* quartz (silicon(IV) oxide) (space group #154), Zr<sub>Si</sub>-Li<sub>i</sub>, net magnetization 0 μB (q = +1), 1 μB (q = 0): HISS + one-dimensional multiphonon theory with HSE06 coupling (remark: from an extrapolated curve; near or past the s-wave limit, so it only shows fast capture; depends on where the coupling is taken; such values missed their lab check badly, and real capture can be far faster) direct multiphonon capture cross-section at 300 K (electron capture at charge +1) 6.2e-14 cm²
* bare monoclinic HfO2(-111), O atom (in C2F3O2; bonded to C, and to Hf of the surface; one of 2 alike) of reacted CF3COOH (split into C2F3O2 (on Hf) and H (on O)), coverage 0.76 per nm²: HSE06 ΔSCF on r2SCAN+rVV10 geometries (remark: its lab check passed, but had no case like this; other products may be lower) core-level O 1s binding energy (from the vacuum level of the adsorbate-free surface, calibrated to one measured line) 537.70 eV, core-level O 1s binding-energy shift (relative to the substrate's own line) 2.22 eV